Computed values

Y3Cu (space group Pnma, orthorhombic) by DFT (r2SCAN) -> net spin moment 0.16 μ_B/atom
MgZn3Al (space group P21/m) by DFT (r2SCAN) -> ρ × λ (worst axis) 14.1 ×10⁻¹⁶ Ω m²
K5PuO6 (space group C2/m, monoclinic) by hybrid DFT (HSE06) -> theoretical electronic band gap 3.54 eV
LaMg2Zn2Sn2 (space group R-3m, rhombohedral) by DFT (r2SCAN) -> absorption cross section per particle volume (C_abs/V) for a small sphere immersed in water, 400 to 700 nm 9.7 μm²/μm³, absorption cross section per particle volume (C_abs/V) for a small sphere immersed in water, 700 to 1350 nm 4.3 μm²/μm³
TiCr3Ge2C2 (space group P3m1, trigonal) by r2SCAN + spin-orbit coupling -> m_L(Ti) with spins along the c direction -0.003 Bohr magnetons, Ti orbital moment for magnetization along the a axis -0.004 Bohr magnetons
BaCaSi (space group Pnma, orthorhombic) by DFT (r2SCAN) -> modulus of elasticity in shear 20.3 GPa, Young's modulus of elasticity 50.6 GPa, Poisson's ratio σ 0.25, volumetric mass density 3.44 g/cc, bulk modulus 33.2 GPa, universal elastic anisotropy index 0.38
C16H16Cl2GaNO3 (space group P-1, triclinic) by hybrid DFT (HSE06) -> theoretical electronic band gap 2.49 eV
Nd2Ni7P4 (space group Pmn21, orthorhombic) by DFT (r2SCAN) -> ρ × λ (worst axis) 34.9 ×10⁻¹⁶ Ω m²
CaWB4 (space group Pbam) by DFT (r2SCAN) -> unscreened plasma frequency 0.96 eV, √⟨v_F²⟩ 2.31 ×10⁵ m/s, λ × ρ_0 139 ×10⁻¹⁶ Ω m², lowest plasma frequency ω_p 0.87 eV, largest principal plasma frequency 1.12 eV, resistivity scaling figure of merit ρλ for the best axis 110 ×10⁻¹⁶ Ω m²
MgMn2AsO4 (space group C2/c, monoclinic) by r2SCAN+U -> Mn 3d electron count per atom (filled states) 5.2, Mn 3d-band center vs. E_F (occupied states) -4.32 eV, As 4s electron count per atom (filled states) 1.8, As 4s-band center vs. E_F (occupied states) -9.74 eV, As 4p electron count per atom (filled states) 2.2, As 4p-band center vs. E_F (occupied states) -4.88 eV
Zr2N2S (space group P63/mmc) by r2SCAN + spin-orbit coupling -> valence-band spin-splitting energy 0.00 meV, spin-splitting coefficient α_VB 0.00 eV Å, spin-orbit-induced spin splitting in the conduction band 0.00 meV, conduction-band spin-splitting constant α 0.00 eV Å
BaCrCl4 (space group C2/m, monoclinic) by r2SCAN+U+rVV10 -> shortest Cr–Cl distance 2.38 Å, shortest Ba–Cl distance 3.14 Å
Nb8Zn (space group I4/mmm, tetragonal) by DFT (r2SCAN) -> imaginary part of the interband dielectric function at 3 eV 17, imaginary part of the interband dielectric function at 5 eV 16
C26H34N4O10 (space group P-1) by r2SCAN+rVV10 -> C 2p electron count per atom (filled states) 2.7, band center ε_2p − E_VBM of occupied C states -4.83 eV, H 1s electron count per atom (filled states) 0.6, band center ε_1s − E_VBM of occupied H states -6.48 eV, O 2p electron count per atom (filled states) 4.9, band center ε_2p − E_VBM of occupied O states -3.58 eV
HfIrZn (space group Cmcm, orthorhombic) by DFT (r2SCAN) -> imaginary part of the interband dielectric function at 0.5 eV 21, imaginary part of the interband dielectric function at 0.75 eV 25, imaginary part of the interband dielectric function at 1 eV 23, imaginary part of the interband dielectric function at 1.25 eV 18, imaginary part of the interband dielectric function at 1.5 eV 16, imaginary part of the interband dielectric function at 2 eV 12
ScRhO3 (space group P21/c, monoclinic) by r2SCAN shifted to the HSE06 gap -> optical absorption edge at 1 μm⁻¹ (direct transitions only) 3.22 eV, theoretical onset–gap separation (E_onset − E_gap) 0.24 eV, optical absorption edge at 10 μm⁻¹ (direct transitions only) 3.51 eV, α_dir(589 nm) 0.00 per μm, ideal PCE at 0.5 μm absorber thickness (direct transitions only) 2.8 %
Y2Rh3PtIn2 (space group P3m1, trigonal) by DFT (r2SCAN) -> real relative permittivity (n² − k²) at 633 nm -5.9, imaginary part of the dielectric constant at a wavelength of 633 nm 20
Pd5Se (space group C2/m) by DFT (r2SCAN) -> real relative permittivity (n² − k²) at 633 nm -8.0, imaginary part of the dielectric constant at a wavelength of 633 nm 21
Nb6Mo5Zn (space group Immm, orthorhombic) by DFT (r2SCAN) -> Nb 4d electron count per atom (filled states) 4.2, Nb 4d-band center vs. E_F (occupied states) -2.17 eV, Mo 4d electron count per atom (filled states) 5.3, Mo 4d-band center vs. E_F (occupied states) -2.07 eV, Zn 3d electron count per atom (filled states) 9.9, Zn 3d-band center vs. E_F (occupied states) -7.17 eV
Mg2Pd4Pt2P (space group I4/mmm, tetragonal) by DFT (r2SCAN) (remark: elastically unstable) -> volumetric mass density 10.3 g/cc
C3H6BiI2NS2 (space group C2/c) by r2SCAN+rVV10 -> heat of formation -0.20 eV/atom
La2VIr3Ge4 (space group P-4m2) by DFT (r2SCAN) -> theoretical electronic band gap 0.00 eV
Sc3Ru (space group Pnma, orthorhombic) by DFT (r2SCAN) -> Sc 3d electron count per atom (filled states) 1.8, Sc 3d-band center vs. E_F (occupied states) -1.63 eV, Ru 4d electron count per atom (filled states) 7.7, Ru 4d-band center vs. E_F (occupied states) -2.38 eV
Sc4Pb2N (space group I4/mmm, tetragonal) by DFT (r2SCAN) -> unscreened plasma frequency 2.02 eV, √⟨v_F²⟩ 2.24 ×10⁵ m/s, λ × ρ_0 28.9 ×10⁻¹⁶ Ω m², lowest plasma frequency ω_p 1.86 eV, largest principal plasma frequency 2.10 eV, resistivity scaling figure of merit ρλ for the best axis 26.8 ×10⁻¹⁶ Ω m²